First-principles data

A Cl atom (in Cl3W; bonded to W, and to Ir of the surface; one of 2 alike) of the adsorbed product of the step WCl4* → WCl3* + Cl* (earlier: WCl5 dissociates at its bond to Cl) on bare Ir(111) slab (adsorption density 0.98 nm⁻²) was studied in r2SCAN on r2SCAN+rVV10 geometries (remark: the product may have lower forms), where its ground-state Bader charge of Cl equals -0.43 e, its Bader charge of Cl with the core hole (hole charge included) equals 0.01 e and its number of electrons gained by the adsorbate on core-hole formation from Bader analysis, which overestimates the charge transfer equals 0.77.
Within r2SCAN on r2SCAN+rVV10 geometries, a Cl atom (bonded to 2 F, and to O of the surface) of intact adsorbed ClF3 on OH-terminated m-ZrO$_2$(-111) (4.5 bridging OH nm⁻²) (adsorption density 0.75 nm⁻²) (remark: at best metastable, as a reacted form is lower) is found to have a ground-state Bader charge of Cl of 1.09 e.
A Cl atom (in Cl4W; bonded to W; one of 2 alike) of reacted WCl5 (split into Cl4W (on Mo and O) and Cl (on Mo)) on p(2×1)-O/Mo(110) (0.5 ML, threefold hollow) (adsorption density 0.89 nm⁻²) was studied in r2SCAN on r2SCAN+rVV10 geometries (remark: other products may be lower), where its ground-state Bader charge of Cl equals -0.51 e, its Bader charge of Cl with the core hole (hole charge included) equals 0.03 e, its number of electrons gained by the adsorbate on core-hole formation from Bader analysis, which overestimates the charge transfer equals 0.73 and its initial-state ΔBE(Cl 2p3/2) range across like atoms (max − min) equals 0.07 eV.
A Cl atom (bonded to 2 Al of the surface; one of 2 alike) of the adsorbed product of the step WCl4* → WCl3* + Cl* (earlier: WCl5 dissociates at its bond to Cl) on bare Al(111) slab (adsorption density 0.91 nm⁻²) was studied in r2SCAN on r2SCAN+rVV10 geometries (remark: the product may have lower forms), where its ground-state Bader charge of Cl equals -0.87 e, its Bader charge of Cl with the core hole (hole charge included) equals -0.16 e, its number of electrons gained by the adsorbate on core-hole formation from Bader analysis, which overestimates the charge transfer equals 0.41 and its initial-state ΔBE(Cl 2p3/2) range across like atoms (max − min) equals 0.21 eV.
one additional Cl atom incorporated in an amorphous Ti$_{35}$Si$_{22}$N$_{43}$ matrix (2.45, 2.55, 2.61 and 2.70 Å from four nearby titanium atoms, at one cell's lowest-energy site) was studied in r²SCAN (remark: a most stable site has a host atom moved to another place, and a lower one may have been missed; a learned potential made the glass), where its Bader charge on Cl equals -0.74 e, its est. partial vol. of Cl equals 23.1 Å³, its ΔM on Cl incorporation equals -0.67 μ_B and its largest shift in a host atom's position (one nitrogen atom) equals 4.22 Å.
Within r2SCAN on r2SCAN+rVV10 geometries, a Cl atom (in Cl4Si2; bonded to Si; one of 4 alike) of reacted Si2Cl6 (split into Cl4Si2 (on O) and 2 × Cl (on Hf)) on clean (001)-oriented monoclinic HfO$_2$ surface (adsorption density 0.95 nm⁻²) (remark: the surface is metastable, as it has a lower form; other products may be lower) is found to have a ground-state Bader charge of Cl of -0.74 e, a Bader charge of Cl with the core hole (hole charge included) of 0.03 e, a number of electrons gained by the adsorbate on core-hole formation from Bader analysis, which overestimates the charge transfer of 0.18 and an initial-state ΔBE(Cl 2p3/2) range across like atoms (max − min) of 0.34 eV.
Within r²SCAN, one additional Cl atom incorporated in an amorphous Ru$_{70}$Ta$_{30}$ matrix (in one cell, at the most stable site, with nearby atoms Ru 2.30, Ru 2.35, Ru 2.41, Ta 2.51, Ta 2.59, Ru 2.74, Ta 3.00, Ta 3.06 Å away) (remark: a most stable site has a host atom moved to another place, and a lower one may have been missed; a learned potential made the glass) is found to have a Bader charge on Cl of -0.70 e, an est. partial vol. of Cl of 13.4 Å³ and a largest shift in a host atom's position (one ruthenium atom) of 1.57 Å.
A Cl atom (bonded to In of the surface) of the adsorbed product of the step TiCl4 → TiCl3* + Cl* on bare, unpassivated (110) InP (adsorption density 0.68 nm⁻²) was studied in r2SCAN on r2SCAN+rVV10 geometries (remark: the product may have lower forms), where its ground-state Bader charge of Cl equals -0.62 e, its Bader charge of Cl with the core hole (hole charge included) equals 0.06 e and its number of electrons gained by the adsorbate on core-hole formation from Bader analysis, which overestimates the charge transfer equals 0.25.
Within r²SCAN, a pair made of substitutional chlorine on the carbon site and substitutional beryllium on the silicon site in 4H-SiC (4H polytype, charge +1, on the C site with 4 Si at 1.89 Å and the Si site with 4 C at 1.89 to 1.90 Å, atom: Cl with 1 Be at 2.25 Å and 3 Si at 2.25 to 2.30 Å, part of the defect) is found to have a ground-state Bader charge of Cl of -0.93 e.
Chlorine hopping between interstitial positions in Au [Fm-3m] (at the highest-energy saddle point for 3D diffusion, Cl coordinated by 7 Au) was studied in r²SCAN, where its Bader charge on Cl equals -0.39 e and its volume of the Cl atom's Bader basin equals 15.4 Å³.
Within r2SCAN on r2SCAN+rVV10 geometries, a Cl atom (bonded to Al, and to Ni of the surface) of intact adsorbed AlMeCl2 on clean (010)-oriented NiSi surface (Pnma convention, b shorter than a and c) (adsorption density 0.89 nm⁻²) (remark: the thin slab distorts; the surface is metastable, as it has a lower form; at best metastable, as a reacted form is lower) is found to have a ground-state Bader charge of Cl of -0.76 e, a Bader charge of Cl with the core hole (hole charge included) of -0.10 e and a number of electrons gained by the adsorbate on core-hole formation from Bader analysis, which overestimates the charge transfer of 0.45.
A Cl atom (in Cl2Si; bonded to Si; one of 2 alike) of the adsorbed product of the step SiCl3* → SiCl2* + Cl* (earlier: Si2Cl6 dissociates at its bond to SiCl3; SiCl3 = trichlorosilyl) on unfunctionalized (10-10) face of ZnO in the wurtzite structure (adsorption density 0.75 nm⁻²) was studied in r2SCAN on r2SCAN+rVV10 geometries (remark: the product may have lower forms), where its ground-state Bader charge of Cl equals -0.73 e, its Bader charge of Cl with the core hole (hole charge included) equals 0.00 e, its number of electrons gained by the adsorbate on core-hole formation from Bader analysis, which overestimates the charge transfer equals 0.19 and its initial-state ΔBE(Cl 2p3/2) range across like atoms (max − min) equals 0.13 eV.